First-principles data

[r2SCAN+rVV10] amorphous SiO2 with 4.1 OH per nm², reaction O-H* + SiPh(OMe)3 → O-SiPh(OMe)2* + MeOH (first ligand exchange), 1.45 nm² cell (remark: this method missed its lab check on barriers; one patch of a glass that a learned potential made): surface reaction barrier from the adsorbed reactant, E_act = 1.30 eV, apparent barrier referenced to separated reactants = -0.16 eV, backward barrier from the adsorbed products = 1.18 eV, ΔE‡_overall, largest rise from any state to a subsequent one, desorption step included = 1.30 eV
[r2SCAN+rVV10] clean Si(001) 2×1 surface, four-dimer cell, reaction Ge2H6(g) → GeH3* + GeH3* (dissociative adsorption; the two halves go to facing atoms of two dimer rows) at whichever two nearby dimer atoms give the lowest path (bare Si and bare Si), periodic surface cell, 1.18 nm² (remark: this method missed its lab check on barriers; a spin crossing wasn't calculated; a state with two lone dangling bonds may have a lower, spin-polarized form): surface reaction barrier from the adsorbed reactant, E_act = 0.61 eV, apparent barrier referenced to separated reactants = -0.10 eV, overall activation energy, largest rise from any state to a later one = 0.61 eV
[r2SCAN+rVV10] Si₀.₅Ge₀.₅(100)-2×1 with one H saturating the dangling bond of each dimer atom, etch step (*Ge)2(*GeH)Si(OH) + H2O(g) → (*Ge)(*GeH)Si(OH)2 + *GeH (H2O breaking the Si-Ge back bond), Si site with initial bond lengths Si-O 1.66 Å and Si-Ge 2.39, 2.39, 2.46 Å, breaking the 2.39 Å bond, 1.22 nm² cell (remark: this method missed its lab check on barriers; one random arrangement of the alloy): E(TS) − E(adsorbed reactants) = 1.42 eV, ΔE‡ measured from the separated reactants = 0.89 eV, back-reaction barrier = 1.27 eV